First-principles data

## Pb2ZrTiO6 (space group R3m), K on Ti's site
HSE results
remark: this charge state isn't settled
distance from the K atom to its nearest neighbour, O (charge +1): 2.47 Å
displacement of the K atom from the lattice site (charge +1): 0.72 Å
distance from the K atom to its nearest neighbour, O (charge -1): 2.43 Å
displacement of the K atom from the lattice site (charge -1): 0.76 Å
distance from the K atom to its nearest neighbour, O (charge -3): 2.25 Å
displacement of the K atom from the lattice site (charge -3): 0.23 Å

## Ia-3 In2O3 with 4.8×10²⁰ S atoms/cm³ occupying 1.04% of the O positions, periodic array of neutral dopants, at the undoped r2SCAN lattice, no spin-orbit coupling
TASK on r2SCAN geometries results
remark: not checked against measurements
computed mean energy of the S p level in the gap (above the valence band edge): 0.43 eV
computed bottom of the S p level in the gap (above the valence band edge): 0.42 eV
computed top of the S p level in the gap (above the valence band edge): 0.44 eV
filling of the S p level in the gap: 100 %
share on S of the S p level in the gap: 25 %

## Ru2Al3 (space group I4/mmm), In on Ru's site, rich limits set by the pure elements or spontaneous vacancies, ignoring other compounds
PBEsol on r2SCAN geometries results
remark: not checked against measurements
solution energy (Ru-rich, In from bulk In): 2.34 eV
solution energy (Al-rich, In from bulk In): 0.66 eV

## Al substituting for Mo at the coincidence interface of tetragonal MoSi2(110) with Ta-terminated WC-type TaN(0001), one solute atom per 0.71 nm², matched at 4:9 surface cells, rotated by 0.1°, TaN strained by 2.8% and 2.5%
GGA-PBEsol results
remark: the same calculation in r2SCAN missed its lab check; an idealized interface, with no sites tried inside the TaN; the conductor would break within itself first
Rice-Wang change in the work of separation per solute atom (negative if embrittling) (solute on the TaN fracture surface): -0.43 eV

## C dangling bond (backed by three C) with added H near the interface of SiO2 on diamond(111), 0.9 Å into the diamond from interface 2
r²SCAN results
remark: one site in one model; a lower structure may be missing; not checked against measurements
binding energy (positive if bound) relative to a free H atom (charge 0 before and after): 4.47 eV
binding energy (positive if bound) relative to a free H atom (Fermi level at the VBM of diamond): 4.47 eV
binding energy (positive if bound) relative to a free H atom (Fermi level at mid-gap of diamond): 4.47 eV
binding energy (positive if bound) relative to a free H atom (Fermi level at the CBM of diamond): 2.77 eV

## (01-12) surface of α-AlF3 at its hexacoordinate site, reaction AlI2* + F* + HI(g) → AlI3* + HF(g) at a top Al atom (originally bonded to 6 F), 1.92 nm² cell
r2SCAN+rVV10 results
remark: not checked against measurements; a state may be metastable
reaction energy of the ligand's uptake: 2.25 eV

## amorphous In-Zn oxide (In:Zn = 1:2), In atom (neighbours O at 2.05, 2.13, 2.14, 2.17 and 2.26 Å; nearest metal Zn at 3.18 Å; 2.47 Å from the defect) at interstitial H (charge +1; as a hydroxyl; nearest metals In at 2.5 Å, In at 2.5 Å, In at 2.6 Å, In at 2.7 Å and In at 3.5 Å)
r²SCAN results
remark: not checked against measurements; a learned potential made the glass; includes a lasting rearrangement of the glass; without the cell's charged background, about 0.2 eV higher per unit of positive charge; with the core hole its sign may differ
initial-state In 1s binding-energy shift (relative to its element's mean in the defect-free film): 0.22 eV
initial-state In 1s binding-energy shift (relative to the same atom without the defect): 0.45 eV

## hexagonal La2O3 (space group P-3m1), Y on La's site next to Y on La's site, in its lowest form at each charge
HSE results
remark: not checked against measurements
relaxation volume (charge -1, Fermi level at the valence band top): -10.9 Å³
relaxation volume (charge -1, Fermi level at the conduction band bottom): -11.8 Å³

## t-phase ZrO2 (space group P42/nmc) with 6.25 cation% Sr and 12.5 cation% Ta, stress-free, one quasi-random Zr26Ta4Sr2O64 cell
r2SCAN+rVV10 results
remark: the tetragonal cell is distorted, and is tetragonal only on average; the atoms moved further after the cell was relaxed, which leaves some stress
mean Born effective charge of Ta: 6.30 e
mean Born effective charge of Zr: 5.41 e
mean Born effective charge of Sr: 2.59 e
mean Born effective charge of O: -2.67 e

## Ge(100) 2×1 with both atoms of every dimer bearing one H, and Br in place of 0.8 H per nm², reaction H(surface) + 1/2 Br2(g) → Br(surface) + 1/2 H2(g), 1.28 nm² cell
RPBE//r2SCAN+rVV10 results
remark: r2SCAN+rVV10 missed its lab check on metals
mean reaction energy (from zero up to this coverage): -1.21 eV

## N2 on Ru(0001) with 1.3 cod nm⁻² preadsorbed, 1.59 nm² cell, cod: 1,5-cyclooctadiene
r2SCAN+rVV10//rev-vdW-DF2 results
remark: the same calculation in rev-vdW-DF2 missed its lab check on clean surfaces
adsorption energy (negative if bound): -0.86 eV

## decomposition of NiCl* to Ni* and Cl* on the (111) surface of NiSi2, Si-terminated and precovered with 15.6 Ni per nm², 1.15 nm² cell
RPBE//rev-vdW-DF2 results
remark: the saddle has no imaginary mode on a rigid slab; the clean surface was searched harder than the layer
energy of the transition state less that on the clean surface, both relative to the gas: 0.20 eV

## hydroxylated m-HfO2(-111) surface (OH coverage: 2.3 nm⁻² terminal, 2.3 nm⁻² bridging), band of the Hf-O stretch of O bonded to Hf and Mo (mixed with the skeletal bend at Mo bonded to four F and three O; symmetric Mo-F stretch of F bonded to Hf and Mo; one mode per cell) at the reacting site after the step O-MoF5* + H2O → O-MoF4(OH)* + HF (earlier: MoF6 binds at O-H and loses F as HF), 1.3 nm² cell
rev-vdW-DF2 results
remark: other bonds also changed, which the equation doesn't show; the product may have lower forms
mean length of the stretching bonds: 2.310 Å

## rhombohedral LN (space group #161), substitutional palladium impurity at the niobium site, with the pure elements as reservoirs
HSE results
remark: a hybrid suits this metal reservoir poorly; not checked against measurements
formation energy with Fermi level in mid gap: 9.81 eV
most stable charge with Fermi level in mid gap: -1 e
formation energy with Fermi level at valence band top (charge +4): 5.48 eV
formation energy with Fermi level at valence band top (charge 0): 10.96 eV
formation energy with Fermi level at valence band top (charge -1): 12.37 eV
formation energy with Fermi level at valence band top (charge -2): 15.32 eV

## HZO (HfZrO4) (space group #7), substitutional antimony impurity at the hafnium site, net spin 1 μB at charge 0 and 0 μB at charge -1
HSE results
remark: one charge is never the lowest (negative U)
mass-weighted displacement ΔQ between the charge states (0/-1): 2.13 amu^½ Å
largest displacement of an atom between the charge states (0/-1): 0.19 Å

## interstitial H in amorphous In-Ga-Zn oxide (In:Ga:Zn = 3:1:2)
r²SCAN results
remark: a learned potential made the glass; the activation energy is too high, to judge by measurements
standard deviation over samples of the long-range migration barrier from the deepest site (charge +1): 0.15 eV

## Si3Ge (P-4m2) with Se on 2.08% of the Si sites (7.5×10²⁰ cm⁻³), ordered alloy, periodic array of neutral dopants, site beside 2 Si and 2 Ge, at the undoped r2SCAN lattice, site symmetry mm2, no spin-orbit coupling
r²SCAN results
remark: not checked against measurements; another form is close in energy, and other methods may prefer it; its carriers are neither clearly free nor bound
shift of the valence band edge on doping (aligned at the host's cores): -0.101 eV
spectral weight kept by the valence band edge: 96 %
share of the valence band edge on Se: 2.2 %
shift of the conduction band edge on doping (aligned at the host's cores): -0.054 eV
spectral weight kept by the conduction band edge: 95 %
share of the conduction band edge on Se: 2.3 %

## near-interface Sn_Ga plus F in an a-Al2O3/a-InGaZnO4 stack, 0.6 Å into the amorphous InGaZnO4 from interface 1
HSE results
remark: one site in one model; the passivant doesn't stay bonded at the defect; its depth differs with its charge; not checked against measurements
passivation reaction energy (negative if exothermic) exchanging atoms with F2 molecules (Fermi level at mid-gap of amorphous InGaZnO4): -2.10 eV
passivation reaction energy (negative if exothermic) from HF, releasing 1/2 H2 (Fermi level at mid-gap of amorphous InGaZnO4): 0.80 eV

## CH2OH adsorbed on Ir(111) precovered with 1.9 (MeCp) per nm², 1.61 nm² cell
RPBE//rev-vdW-DF2 results
remark: the same calculation in rev-vdW-DF2 missed its lab check on clean surfaces; the clean surface's cell may differ in width
change in adsorption energy from the clean surface (positive if weaker): 0.30 eV

## Cl-doped Σ3 (111)[1-10] coherent twin grain boundary of fcc Rh, substituting for Rh, 1.33 solute atoms per nm²
r²SCAN results
shortest Cl-Rh distance: 2.35 Å
Bader charge of the Cl solute: -0.40 e
expansion normal to the boundary, relative to the clean one: 0.03 Å

## rearranged form of fluorinated β-Ga2O3(010), with terminal F and bridging F, recoil ejection of F from the surface, kick 25° from the outward normal at a random open azimuth to the F atom, which has 1 F-Ga bond to the surface and is outermost, 1.37 nm² cell at 0 K, one trajectory after a recoil of 6.078 eV
r2SCAN molecular dynamics results
gain in potential energy (at 8.54 fs): 1.95 eV
gain in potential energy (at 17.94 fs): 3.62 eV
gain in potential energy (at 35.38 fs): 4.71 eV
gain in potential energy (at 58.34 fs): 5.21 eV

## unmodified aluminum (111), ordered monolayer of the amine C10H6F17N (R-NH2 → RNH2*, R = 1H,1H,2H,2H-perfluorodecyl), 2.42 molecules per nm², 1 per cell
optB88-vdW on rev-vdW-DF2 geometries results
remark: not checked against measurements; noisy by about 0.05 eV
work function of the uncoated surface: 4.21 eV

## hydroxylated wurtzite ZnO(0001) surface with 5.6 OH per nm² in bridge sites, In atom (in C5H13InNO; bonded to C and O, and to 2 O of the surface) of the adsorbed product of the step O-InMe(dmp)* + H2O → O-In(OH)(dmp)* + CH4 (earlier: InMe2(dmp) binds at O-H and loses Me as CH4; dmp = 3-dimethylaminopropyl), coverage 0.92 per nm²
r2SCAN+rVV10 results
remark: the slab has an unscreened polarization field; the product may have lower forms
bond length In-C: 2.17 Å
bond length In-O: 2.29 Å
shortest bond length In-O (to the surface): 2.05 Å
longest bond length In-O (to the surface): 2.11 Å
height above the adsorbate-free surface's top heavy atom: 1.5 Å

## MoCp2Cl2 adsorbed on Mo(110) precovered with 3.4 C2H5 per nm², 1.75 nm² cell
rev-vdW-DF2 results
remark: an adsorbed state may be short-lived; it may split as it lands
net Bader charge on the adsorbate: -1.62 e
work function change on adsorption: 0.37 eV
highest harmonic wavenumber of the adsorbate: 3156 cm-1